Computed values

Compound & System & Method & Remark & E$_{TS}$ − E$_{IS}$, with the adsorbed state as initial state (IS) [eV] & ΔE‡ relative to the separated reactants [eV] \\
\hline
model SiOCH: methylated a-SiO$_{2}$, 2.8 Si-CH$_{3}$ nm⁻², 1.4 OH nm⁻² & reaction O-H* + SiH(NMe2)3 → O-SiH(NMe2)2* + HNMe2 (SiH(NMe2)3 = tris(dimethylamino)silane), surface cell area 1.45 nm² & r2SCAN+rVV10 & this method missed its lab check on barriers; a higher saddle may lie on the way; one patch of a glass that a learned potential made; the slab may have a lower form & 0.52 & -0.36 \\